Calculated properties

W2CrCuO8 (space group C2/c); r²SCAN+U; ⟨μ_spin(Cr)⟩ including induced moments: 3 μ_B